Calculated properties

r²SCAN run on Nb12Ga3Sn (space group Pmmm, #47) finished: absorption cross section per particle volume (C_abs/V) for a small sphere immersed in water, 400 to 700 nm = 11 μm²/μm³, absorption cross section per particle volume (C_abs/V) for a small sphere immersed in water, 700 to 1350 nm = 4.6 μm²/μm³
r²SCAN run on La5ZnAl4 (space group P4/mmm, #123) finished: absorption cross section per particle volume (C_abs/V) for a small sphere immersed in water, 400 to 700 nm = 13 μm²/μm³, absorption cross section per particle volume (C_abs/V) for a small sphere immersed in water, 700 to 1350 nm = 3.4 μm²/μm³
r²SCAN run on PuAu2Zn3 (space group P6/mmm, #191) finished: absorption cross section per particle volume (C_abs/V) for a small sphere immersed in water, 400 to 700 nm = 22 μm²/μm³, absorption cross section per particle volume (C_abs/V) for a small sphere immersed in water, 700 to 1350 nm = 4.2 μm²/μm³
r2SCAN+rVV10 run on Ba3Pd6Sb2As (space group P-3m1, #164) finished: absorption cross section per particle volume (C_abs/V) for a small sphere immersed in water, 400 to 700 nm = 18 μm²/μm³, absorption cross section per particle volume (C_abs/V) for a small sphere immersed in water, 700 to 1350 nm = 7.1 μm²/μm³